First-principles data

one Zr atom on free-standing pristine monolayer GaSe (at the transition state for passing through) was studied in r2SCAN+rVV10, where its atom–sheet distance, measured from the sheet's mid-plane equals 0.34 Å, its QTAIM charge of Zr equals 1.36 e, its Zr magnetic moment (Hirshfeld) equals 0.00 μB, its total magnetisation equals 0.0 μB, its nearest-neighbour Zr–Se distance equals 2.51 Å and its nearest-neighbour Zr–Ga distance equals 2.62 Å.
An O atom (of a hydroxyl; neighbours Ga at 2.10 Å (which has 5 O), In at 2.18 Å (5 O), In at 2.32 Å (6 O); H at 0.976 Å; 0.98 Å from the defect) at interstitial H (charge -1; as a hydroxyl; nearest metals Ga at 2.5 Å, Ga at 2.6 Å, In at 2.6 Å, Ga at 2.8 Å and In at 2.8 Å) in a-In-Ga-O (cation ratio In:Ga = 1:2) was studied in r²SCAN (remark: not checked against measurements; a learned potential made the glass; metals trap two of the electrons, and in HSE06 such forms are almost never as stable as charge +1; includes a lasting rearrangement of the glass; without the cell's charged background, about 0.2 eV higher per unit of positive charge; with the core hole its sign may differ), where its O 1s BE shift (initial state only) vs. mean O BE of the defect-free film equals 1.14 eV and its O 1s binding energy shift in the initial-state approximation, relative to the same atom without the defect equals 1.21 eV.
A surface Hf atom (bonded to 3 O and 4 F, and to Cl of the adsorbate; 2.7 Å below the adsorbate-free surface's top heavy atom) beside intact adsorbed HCl on amorphous HfO2 surface at a coverage of 6.7 F atoms per nm² (coverage 0.84 per nm²) was studied in r2SCAN ΔSCF on r2SCAN+rVV10 geometries (remark: its lab check passed, but had no case like this; one small patch, and a learned potential made the glass; the surface is metastable, as it has a lower form; its calibration, in a metal, may not carry over; at best metastable, as a reacted form is lower; less sure for a transition metal in a compound), where its Hf 4f7/2 core-level binding energy (CLBE, from the surface's pre-adsorption vacuum level, aligned to one measured peak) equals 22.81 eV.
An O atom (neighbours Zn at 2.01 Å (which has 4 O), Zn at 2.04 Å (3 O), Zn at 2.05 Å (4 O), Zn at 2.10 Å (4 O), Zn at 2.44 Å (5 O); 3.21 Å from the defect) at an O vacancy with one H 2.2 Å away (charge -1; as H on metal; the missing O was bonded to 1 In and 3 Zn; the metals nearest to the vacant site are Zn at 1.6 Å, In at 1.9 Å, Zn at 2.1 Å, Zn at 2.2 Å and Zn at 3.2 Å) in amorphous In-Zn oxide (In:Zn = 1:3) was studied in HSE06 on r2SCAN geometries (remark: such values missed their lab check; a learned potential made the glass; the structure isn't a minimum in HSE06; it may ionize in a larger cell; metals trap two of the electrons, and in HSE06 such forms are almost never as stable as charge +1), where its oxygen-17 quadrupolar coupling C_Q equals -4.13 MHz and its electric field gradient asymmetry parameter equals 0.79.
Within r2SCAN+rVV10, polar orthorhombic ZrO2 (space group Pca2_1) with 6.25% of the cations replaced by Ca and 12.5% by Nb (stress-free, one quasi-random Zr26Nb4Ca2O64 cell, uniform polarization reversal through the tetragonal structure) (remark: this method missed its lab check; real films switch at far lower fields) is found to have an intrinsic coercive field for forward switching, from the steepest slope of the energy path of 8.9 MV/cm and an E_c (intrinsic, max. path slope, backward) of 8.5 MV/cm.
A C atom (in C8H21HfN2S; bonded to 3 H and C; one of 4 alike) of the adsorbed product of the step O-Hf(NEt2)3* + H2S → O-Hf(NEt2)2(SH)* + HNEt2 (earlier: Hf(NEt2)4 binds at O-H and loses NEt2 as HNEt2) on (101) surface of α-cristobalite SiO2 with a single-silanol density of 4.9 nm⁻² (coverage 0.61 per nm²) was studied in r2SCAN ΔSCF on r2SCAN+rVV10 geometries (remark: not checked against measurements; the product may have lower forms), where its core-level C 1s binding-energy shift (relative to C bonded to 3 H and C in gaseous Hf(NEt2)4) equals -0.15 eV, its initial-state part of the C 1s shift (relative to C bonded to 3 H and C in gaseous Hf(NEt2)4) equals 0.22 eV and its final-state (screening) part of the C 1s shift (relative to C bonded to 3 H and C in gaseous Hf(NEt2)4) equals -0.37 eV.
the dissociation of adsorbed CH3CH2I into adsorbed C2H5 and I on PF3-precovered Ru(0001) (2.9 PF3 per nm²) (1.02 nm² cell) was studied in RPBE//rev-vdW-DF2 (remark: any barrier to entering the layer is left out), where its E_TS relative to the gas-phase reactant equals 0.43 eV.
Within r²SCAN, an O atom (bonded to 1 In and 3 Zn; 2.61 Å from the defect) at an O vacancy holding two H (charge +2; as one H on metal and a hydroxyl; the missing O was bonded to 2 In and 1 Ga; nearest metals Ga at 1.8 Å, In at 2.3 Å, In at 2.4 Å, Zn at 3.4 Å and Zn at 3.7 Å) in amorphous In-Ga-Zn oxide (In:Ga:Zn = 5:1:6) (remark: not checked against measurements; a learned potential made the glass; without the cell's charged background, about 0.2 eV higher per unit of positive charge; with the core hole its sign may differ) is found to have an O 1s BE shift (initial state only) vs. mean O BE of the defect-free film of -0.08 eV and an O 1s binding energy shift in the initial-state approximation, relative to the same atom without the defect of 0.01 eV.
the reaction [Ga(NH2OH)2(H2O)4]³⁺ + NH2OH ⇌ [Ga(NH2OH)3(H2O)3]³⁺ + H2O in aqueous solution (ligand, in any protonation state: hydroxylamine) was studied in r2SCAN-D4/SMD//B3LYP-D4 with 12 explicit outer waters (remark: the same calculation in ωB97M-V/SMD missed its lab check; the method's mean absolute error on like measurements is 2.9 log units), where its log10 K_assoc at T = 25 °C equals 0.5.
the reaction CH3* → CH2* + H* on Si-terminated IrSi(011) (axes b < a < c) precovered with 8.9 CH3 per nm² (1.57 nm² cell) was studied in rev-vdW-DF2 (remark: not checked against measurements; the layer has a lower arrangement that the search missed), where its reaction energy for separately adsorbed reactants and products equals -0.55 eV.
the gas-phase proton-transfer reaction RhH(PF3)4 + HCl → RhCl(PF3)4 + H2 was studied in ωB97M-V//ωB97X-D3(BJ), where its Eckart transmission coefficient for the highest-energy transition state at 100 °C equals 1.2, its Eckart transmission coefficient for the highest-energy transition state at 200 °C equals 1.1, its Eckart transmission coefficient for the highest-energy transition state at 300 °C equals 1.1 and its Eckart transmission coefficient for the highest-energy transition state at 400 °C equals 1.1.
Within GGA-PBEsol, the band of the antisymmetric Mo-F stretch of F bonded to Mo and Rh (the higher in wavenumber of 2 such; one mode per cell) at the reacting site after the step MoF6 → MoF5* + F* on bare Rh(111) surface (1.0 nm² cell) (remark: the product may have lower forms) is found to have a mean internuclear distance r of the bonds taking part in the stretch of 1.960 Å.
Within harmonic transition-state theory on optB88-vdW//rev-vdW-DF2, CH3CH2I(a) → C2H5(a) + I(a) on Ir(111) precovered with 1.9 hexafluoroacetylacetonato ligands/nm² (1.61 nm² cell, hfac: hexafluoroacetylacetonate) (remark: the same calculation in rev-vdW-DF2 missed its lab check on clean surfaces' barriers; any barrier to entering the layer is left out; further bonds break past the saddle) is found to have a base-10 logarithm of the reaction probability per incident gas molecule at 300 °C, if not blocked by the layer of 0.0.
Within PBEsol ΔSCF on r2SCAN+rVV10 geometries, an N atom (bonded to 2 C and Hf, and to Si of the surface; one of 3 alike) of intact adsorbed HfCp(NMe2)3 on CoSi2(111) (bare, Si-Co-Si termination) (coverage 0.91 per nm²) (remark: not checked against measurements; partly dissociated, with a bond stretched by over 18%) is found to have a core-level N 1s binding-energy shift (relative to N bonded to 2 C and Hf in gaseous HfCp(NMe2)3, a mean over 3 such atoms, after adding the adsorbate-free surface's work function) of 1.23 eV.
Sb substituting for Si at the coincidence interface of B20 CoSi(001) with N-terminated TiN(111) (one solute atom per 1.15 nm², matched at 6:15 surface cells, rotated by 0°, TiN strained by 1.5% and -2.4%) was studied in GGA-PBEsol (remark: the same calculation in r2SCAN missed its lab check; an idealized interface, with no sites tried inside the TiN; the interface was relaxed in a higher electronic state), where its Rice-Wang embrittlement energy per solute atom, signed negative for embrittlers and positive for cohesion enhancers, solute ending up on the TiN fracture surface equals -0.30 eV.
h-BN monolayer, free-standing, with a 21.8° tilt grain boundary of 5- and 7-membered rings with like-atom N-N bonds, and one Zr atom was studied in r2SCAN+rVV10 (remark: not checked against measurements; the highest hop lies on one face, not in the crossing; assumes that the spin changes freely), where its penetration barrier through the sheet from the most stable site equals 3.68 eV.
a free-standing (111) film of 6 cation layers cut from polar orthorhombic (Pca21) ZrO2 (polar axis c, 1×2 cell, with 2 × (OH⁻ added on the positive face and H⁺ added on the negative face), doped with 2 La for Zr and 1 O vacancy per 92 Å² cell, dopants in the outermost cation layer at the polarization's positive face) was studied in r2SCAN+rVV10 (remark: not checked against measurements), where its average effective coordination number (ECN) of lanthanum atoms equals 6.2, its mean La–ligand bond length equals 2.443 Å, its average net Bader charge per La atom equals 2.19 e, its closest La···La contact distance equals 7.28 Å, its minimum distance between La and the oxygen vacancy equals 3.52 Å and its average bond vector change in regions remote from the dopants equals 0.00 Å.
Within r2SCAN with HSE06 band edges, substitutional Pt on the Zr site in HfZrO4 (P21) (an ordered alloy) (remark: spin-orbit coupling matters here, and is left out; less sure for a partly filled d or f shell; the host's gap may be too narrow) is found to have an ε(2-/4-) − E_v of 3.98 eV and an E_c − ε(2-/4-) of 1.73 eV.
Within GGA-PBEsol, the band of the antisymmetric deformation of CH3 bonded to Al (4 modes per cell) at the reacting site before the step O-H* + O-AlMe2* → (O)2AlMe* + CH4 (earlier: AlMe3 monomer binds at O-H and loses Me as CH4) on amorphous InGaZnO4 with 6.9 OH per nm² (1.2 nm² cell) (remark: not checked against measurements; one small patch, and a learned potential made the glass) is found to have an infrared intensity per cell for polarization perpendicular to the surface of 3.4 km/mol.
The complex formed by substitutional Hf on the Al site and the N self-interstitial in AlN (charge +1, spin 1/2, about C1 symmetry, nucleus: Al with 4 N at 1.80 to 1.86 Å, 1.8 Å from the atom with the most spin) was studied in DD-PBE0 on HSE06 geometries (remark: the isotropic part lacks core polarization), where its ²⁷Al isotropic hyperfine coupling constant equals -6.67 MHz and its ²⁷Al dipolar hyperfine coupling b (A_∥ = a_iso + 2b) equals 2.03 MHz.
diffusion of the interstitial B along the coincidence interface of NiAl(110) with O-terminated α-quartz SiO2(0001) (matched at 15:8 surface cells, rotated by 30°, SiO2 strained by 2.9% and 0.8%) was studied in GGA-PBEsol (remark: the same calculation in r2SCAN missed its lab check; an idealized interface; some host atoms leave their sites in the lowest form), where its segregation energy relative to the same defect in bulk NiAl (negative = favourable) equals -3.22 eV.
Within transition-state theory on ωB97M-V//r2SCAN+rVV10, the ligand transfer F* + SiH2Cl2 → Cl* + SiH2FCl, which hands Cl to a top Li atom (originally bonded to 5 F) on (100) LiF (1.18 nm² cell) (remark: r2SCAN+rVV10 missed its lab check on barriers; a higher saddle may lie on the way; a lower path may exist; the saddle may be that of another motion) is found to have a log10 r (r in s⁻¹ per free site) from the gas phase at 1 Torr, 150 °C of -8.4, a log10 r (r in s⁻¹ per free site) from the gas phase at 1 Torr, 250 °C of -6.5, a log10 r (r in s⁻¹ per free site) from the gas phase at 1 Torr, 350 °C of -5.2, a log10 k (k in s⁻¹) at 150 °C, starting from the adsorbed state of -0.6, a log10 k (k in s⁻¹) at 250 °C, starting from the adsorbed state of 1.8 and a log10 k (k in s⁻¹) at 350 °C, starting from the adsorbed state of 3.5.
An H on metal at an O vacancy holding one H (charge -1; with two electrons trapped on metals) in a-In-Ga-O (cation ratio In:Ga = 3:1) was studied in LAK on r2SCAN geometries (remark: such values missed their lab check, which had only other elements; a learned potential made the glass; most sites may ionize in a larger cell; some sites aren't minima in HSE06; some sites include a lasting rearrangement of the glass; most sites are probably less stable than at charge +1), where its size of the quadrupole coupling C_Q of ²H, mean over the 7 sites where it's bonded to 1 In and 1 Ga equals 0.075 MHz.
The reaction BH3(g) → BH2* + H* (dissociative adsorption) at two bonded surface atoms (bare C and bare C) on otherwise hydrogen-terminated diamond(110) (1.07 nm² cell) was studied in ωB97M-V//r2SCAN+rVV10 (remark: not checked against measurements), where its adsorption energy prior to reaction, negative for binding equals -1.48 eV and its energy change on going from the separated reactants to the product equals -3.37 eV.
Within HSE06 ΔSCF on r2SCAN geometries, the complex formed by a Si-on-C antisite and F at an interstitial site in 4H-SiC (4H polytype, charge +3, on the C site with 4 Si at 1.89 Å, atom: Si with 1 F at 1.72 Å, 1 C at 1.97 Å and 3 Si at 2.17 to 2.56 Å, part of the defect) (remark: such values missed their lab check; the frozen core may make Si's shifts 10 to 20% too large) is found to have a ΔE_B(Si 2p) relative to the perfect-crystal Si site average of 1.59 eV.
Within RPBE on r2SCAN geometries, one impact of a neutral 25 eV Ar atom on uncovered amorphous Al2O3 surface (incident along the normal, aimed at a point 0.1 Å from the highest atom, which is O, on a line that passes 0.10 Å from O at the top and 1.49 Å from Al 0.5 Å below the top, slab at 0 K, at the moment of the greatest force on the projectile) (remark: not checked against measurements; one trajectory, not a mean; a learned potential made the glass) is found to have a relative potential energy (reference: substrate at rest, projectile far from the surface) of 9.46 eV.
Within r2SCAN+rVV10, the band of the symmetric B-H stretch of BH2 bonded to Ge (one mode per cell) at the reacting site after the step BH3(g) → BH2* + H* (at two bonded surface atoms (bare Ge and bare Ge)) on otherwise hydrogen-terminated Si(110) surface (1.3 nm² cell) (remark: the product may have lower forms) is found to have a mean internuclear distance r of the bonds taking part in the stretch of 1.192 Å and a bond-parallel Cartesian force constant k_∥ between the two bonded atoms of 22.5 eV/Å².
Within r2SCAN+rVV10//rev-vdW-DF2, the ALD surface step H2O* + Cl* → HCl* + OH* on Mo(321) with 7.2 nm⁻² of preadsorbed Cl (1.11 nm² cell) (remark: the same calculation in rev-vdW-DF2 missed its lab check on clean surfaces' barriers; it binds differently on the clean surface) is found to have a ΔE_TS relative to the clean surface (gas-phase reference for both) of 0.72 eV.
Within r2SCAN+rVV10, the reaction Si-O + HBr → Si-Br + H-O of one molecule with one Si-O bond in carbon-doped oxide (SiCOH) with one CH3 for every three Si (amorphous Si30C10O55H30 model) (at one 1.63 Å bond picked as typical, with the attacked Si bonded to 3 O and 1 C, and the leaving O to 2 Si at an angle of 144° to the bond, in the product) (remark: the glass is a bond-switching model; the attacked bond doesn't fully break) is found to have a Si(attacked)–O(leaving) distance of 1.83 Å, a Si–Br distance (attacked atom to the molecule's Br) of 2.46 Å, a separation of the migrating hydrogen from the molecule-derived bromine of 3.86 Å and a separation between the departing oxygen and the hydrogen being transferred of 0.98 Å.
Within r²SCAN, a Si dangling bond (backed by two Si and one Ge, a model of the Pb1 centre) near the interface of SiO2 on Si0.75Ge0.25(001) strained to Si (1.0 Å into the Si0.75Ge0.25 from interface 1, total charge 0, reaction: Si• + H2S → Si-SH + H) (remark: one path at one site in one model; an end point may not be fully relaxed; the end is hardly a minimum; not checked against measurements) is found to have an E_FS − E(DB⁰) − E(H2S, gas) of 1.77 eV.
Within PBEsol on r2SCAN geometries, substitutional Pt on the Al site in Ni2Al3 (P-3m1) (the lowest of the inequivalent sites, rich limits set by the pure elements or spontaneous vacancies, ignoring other compounds) (remark: not checked against measurements) is found to have a Pt impurity formation energy in the Ni-rich limit, referenced to bulk Pt of -0.54 eV and a Pt impurity formation energy in the Al-rich limit, referenced to bulk Pt of 0.49 eV.
Within LC-ωPBE-D3(BJ)/SMD//B3LYP-D4, the aqueous-phase reaction of OH⁻ with Si(SiH3)F2-SiH3 (Si cluster model) that breaks the Si-Si bond (1 further explicit water, etchant at 1 mol/L, associative path) (remark: this method missed its lab check; with so few waters the separated reactants lie too high, so the etchant seems too reactive) is found to have a relative Gibbs energy of the pre-reactive complex (25 °C, separated reactants as zero) of 30.5 kJ mol⁻¹, a ΔG(INT) vs. separated reactants (adduct, 25 °C) of -83.1 kJ mol⁻¹, a Gibbs free energy of TS2 (Si–Si cleavage and H transfer) relative to the separated reactants at 25 °C of -27.3 kJ mol⁻¹ and a Gibbs free energy of the product complex relative to the separated reactants at 25 °C of -182.5 kJ mol⁻¹.